Simulation summary

* CrNb₅C₃N₃ (P3m1, trigonal): PET-OMat-S (machine-learned potential) softest optical mode frequency at q = 0 (negative if unstable) 77.69 1/cm